DFT results

Crystal  Space group  Case  Method  Result
La7Mo7O30  R-3  -  r²SCAN+U  volume 13.2 Å³ per atom
cubic SiF4  I-43m  (111) surface plane  r²SCAN+D4  surface formation energy 0.12 J m-2